Calculated properties

[LDA] 1T-tin(IV) selenide, +2% (0001) biaxial strain: calculated energy gap = 0.00 eV [experimental value: unstrained SnSe2 (CdI2 type, P-3m1): band gap 1.03 eV (single crystal, 77 K, indirect, forbidden transitions, phonon energy ignored, optical absorption edge)]
[PBE] cubic ordered PbSe0.25S0.75 in Pm-3m, #221, +1.2% (001) biaxial strain: calculated energy gap = 0.47 eV